{"formula": "Co2NiCuAl4", "sg": "Pmm2", "case": "Pd substituting for Co (site 2 of 2), 1 in 8", "xc": "N12", "density of states within about 0.4 eV of the Fermi level [states/eV per atom]": 0.416}
{"formula": "CaYAgCu", "sg": "F-43m", "xc": "LDA", "density of states within about 0.4 eV of the Fermi level [states/eV per atom]": 0.711}
{"formula": "CoPdNi6", "sg": "Cmmm", "case": "neutral Co-on-Ni antisite (site 2 of 3), 32-atom cell", "xc": "PBEsol", "density of states within about 0.4 eV of the Fermi level [states/eV per atom]": 1.359, "spin polarisation near the Fermi level [%]": -66.73, "net spin moment of the cell [μB]": 24.89, "largest spin moment on one atom [μB]": 1.817}
{"formula": "Rh3CuAl4", "sg": "Pmmm", "case": "neutral Rh-on-Al antisite defect (next to 8 Rh), supercell size: 32 atoms", "xc": "HSE06", "density of states within about 0.4 eV of the Fermi level [states/eV per atom]": 0.347}
{"formula": "A-site-ordered perovskite LaRu4Cu3O12", "case": "F-for-O substitution, on 1 of 24 sublattice sites", "xc": "r²SCAN", "density of states within about 0.4 eV of the Fermi level [states/eV per atom]": 0.740}
{"formula": "SnGe5Si8", "sg": "R3m", "case": "neutral Si vacancy (site 8 of 8), supercell size: 42 atoms", "xc": "optB88-vdW", "remark": "doubtful: a label or description may not fit the structure that was computed", "density of states within about 0.4 eV of the Fermi level [states/eV per atom]": 0.147}
{"formula": "Nb3WMn8", "sg": "P3m1", "case": "Cu-for-Mn substitution (site 2 of 4), on 1 of 24 sublattice sites", "xc": "PBEsol", "density of states within about 0.4 eV of the Fermi level [states/eV per atom]": 1.326}
{"formula": "CuO", "sg": "P42/mmc", "case": "Cr-for-Cu substitution, on 1 of 16 sublattice sites", "xc": "r2SCAN+rVV10", "density of states within about 0.4 eV of the Fermi level [states/eV per atom]": 0.180, "spin polarisation near the Fermi level [%]": 7.71, "net spin moment of the cell [μB]": 2.989, "largest spin moment on one atom [μB]": 2.868}
{"formula": "Ba2IrCu", "sg": "R3m", "case": "Pt substituting for Cu, 1 in 7", "xc": "MVS", "density of states within about 0.4 eV of the Fermi level [states/eV per atom]": 0.632}
{"formula": "C54-TiSi2", "case": "K-for-Ti substitution, 6.25% K-doped", "xc": "PBEsol", "density of states within about 0.4 eV of the Fermi level [states/eV per atom]": 0.399}
{"formula": "delafossite PdCoO2", "xc": "LDA+U", "density of states within about 0.4 eV of the Fermi level [states/eV per atom]": 0.215}
{"formula": "Zr2Ta2MoC5", "sg": "Imm2", "case": "B substituting for C (site 2 of 5), 1 in 15", "xc": "HSE12", "density of states within about 0.4 eV of the Fermi level [states/eV per atom]": 0.189}
{"formula": "Ge2Si5C5Sn2", "sg": "R3m", "xc": "BEEF-vdW", "density of states within about 0.4 eV of the Fermi level [states/eV per atom]": 0.132}
{"formula": "ordered Ta0.5Nb0.5N", "sg": "P321", "case": "neutral N vacancy (next to 3 Nb and 2 Ta), supercell size: 36 atoms", "xc": "r²SCAN", "density of states within about 0.4 eV of the Fermi level [states/eV per atom]": 0.204}
{"formula": "orthorhombic CoSe2", "sg": "Pnnm", "case": "Ni substituting for Co, 1 in 8", "xc": "LDA", "density of states within about 0.4 eV of the Fermi level [states/eV per atom]": 0.700}
{"formula": "Zr3CuAl3Ge2", "sg": "P-62m", "case": "neutral Al vacancy, supercell size: 27 atoms", "xc": "LDA", "density of states within about 0.4 eV of the Fermi level [states/eV per atom]": 0.537}
{"formula": "Y4RuIr2", "sg": "R-3m", "xc": "rev-vdW-DF2", "density of states within about 0.4 eV of the Fermi level [states/eV per atom]": 0.542}
{"formula": "Nb2Rh9Zn", "sg": "P4/mmm", "case": "Ti-for-Nb substitution, 25% Ti-doped", "xc": "TPSS", "density of states within about 0.4 eV of the Fermi level [states/eV per atom]": 0.853}
{"formula": "Y5Ir2Ga", "sg": "Fmmm", "xc": "r2SCAN+SOC", "density of states within about 0.4 eV of the Fermi level [states/eV per atom]": 0.854}
{"formula": "Y4ScSe7", "sg": "Cm", "case": "neutral Y vacancy (site 1 of 4), supercell size: 36 atoms", "xc": "HSE06", "density of states within about 0.4 eV of the Fermi level [states/eV per atom]": 0.003}
{"formula": "Hf2TiSSe5", "sg": "P3m1", "case": "neutral S vacancy, 36-atom cell", "xc": "rVV10", "density of states within about 0.4 eV of the Fermi level [states/eV per atom]": 0.362}
{"formula": "infinite-layer LaNiO2", "case": "Ag-for-Ni substitution, on 1 of 8 sublattice sites", "xc": "BEEF-vdW", "density of states within about 0.4 eV of the Fermi level [states/eV per atom]": 0.288, "spin polarisation near the Fermi level [%]": 0.97, "net spin moment of the cell [μB]": 2.207, "largest spin moment on one atom [μB]": 0.683}
{"formula": "BaPt2Zn2", "sg": "I4/mmm", "xc": "HSE03", "density of states within about 0.4 eV of the Fermi level [states/eV per atom]": 0.299}
{"formula": "SnGe11", "sg": "R3", "xc": "HSE06", "density of states within about 0.4 eV of the Fermi level [states/eV per atom]": 0.017}